Calculated properties

MnO32Sn15 (Fmmm, No. 69) / B3LYP / ΔH_f: -1.7 eV atom⁻¹
Ag2GeHgTe4 (I-4, No. 82) / r2SCANh / ΔH_f: -0.2 eV atom⁻¹
KPZn (P63/mmc, No. 194) / r2SCAN+rVV10 / ΔH_f: -0.6 eV atom⁻¹
CuNbZr (P4/nmm, No. 129) / r²SCAN / ΔH_f: -0.1 eV atom⁻¹
zinc-blende aluminum phosphide (F-43m, No. 216) / r²SCAN / ΔH_f: -0.7 eV atom⁻¹; vs experiment: formation enthalpy = -166.5 kJ/mol (single crystal, 298 K)
Pt3Sb2 (Ibam, No. 72) / r2SCAN+rVV10 / ΔH_f: -0.4 eV atom⁻¹
AlCuZr (Imma, No. 74) / r²SCAN / ΔH_f: -0.5 eV atom⁻¹
CaAl2Se4 (Cccm) / r2SCAN+rVV10 / ΔH_f: -1.4 eV atom⁻¹
Pt3Sb4Sn2 (Pm, No. 6) / r²SCAN / ΔH_f: -0.5 eV atom⁻¹
Ag18BiIn8Al9O36 (P-3m1) / r2SCANh / ΔH_f: -1.6 eV atom⁻¹
LuFe2Co (R-3m) / r²SCAN / ΔH_f: -0.1 eV atom⁻¹
AlBa4Zn3 (Pmm2, No. 25) / r²SCAN / ΔH_f: -0.2 eV atom⁻¹
In3PSeTe2 (Pmn21, No. 31) / r2SCAN+rVV10 / ΔH_f: -0.4 eV atom⁻¹
N2PrZr (R-3m, No. 166) / r²SCAN / ΔH_f: -1.7 eV atom⁻¹
Co4LaTh (Pmmm, No. 47) / r²SCAN / ΔH_f: 0.0 eV atom⁻¹
rock-salt titanium monoboride / r²SCAN / ΔH_f: -0.4 eV atom⁻¹; vs experiment: TiB (orthorhombic, Pnma): formation enthalpy = -160.2 kJ/mol (298 K)
AlCuMg2Se4 (Pmn21, No. 31) / r2SCAN+rVV10 / ΔH_f: -1.1 eV atom⁻¹
BaCe2O4 (Pnma, No. 62) / r2SCAN+rVV10 / ΔH_f: -3.5 eV atom⁻¹
ZnSn(BO3)2 (R-3) / r2SCAN+rVV10 / ΔH_f: -2.3 eV atom⁻¹
O8P3Rb (Pc, No. 7) / r²SCAN / ΔH_f: -2.3 eV atom⁻¹
In32O72Sc15Y (P3, No. 143) / r²SCAN / ΔH_f: -2.5 eV atom⁻¹
ErScIn6 (P4/mmm) / r2SCAN+rVV10 / ΔH_f: -0.5 eV atom⁻¹
As8Cd8PdSb8Sn7 (P1, No. 1) / r2SCAN+rVV10 / ΔH_f: -0.1 eV atom⁻¹
BiSb2Te3 (P-3m1) / r2SCAN+D4 / ΔH_f: -0.2 eV atom⁻¹
cubic boron arsenide / r2SCAN+rVV10 / ΔH_f: -0.1 eV atom⁻¹
C3F13IrO3Sb2 (P-1, No. 2) / r2SCAN+rVV10 / ΔH_f: -1.9 eV atom⁻¹
thiospinel CoRh2S4 (Fd-3m, No. 227) / r2SCANh / ΔH_f: -0.7 eV atom⁻¹
silver metagermanate (P212121, No. 19) / GGA-PBEsol / ΔH_f: -0.9 eV atom⁻¹
Pd5TlSi (P4/mmm) / r²SCAN / ΔH_f: -0.5 eV atom⁻¹
Ag2CdGeTe4 (I-4, No. 82) / r2SCAN+rVV10 / ΔH_f: -0.2 eV atom⁻¹
Ca4RhSn (C2/c, No. 15) / r2SCAN+rVV10 / ΔH_f: -0.5 eV atom⁻¹
rock-salt gallium nitride (Fm-3m, No. 225) / r2SCANh / ΔH_f: -0.2 eV atom⁻¹; vs experiment: GaN (P63mc): formation enthalpy = -37.7 kcal/mol, or -0.817 eV/atom (N2 equilibrium pressure)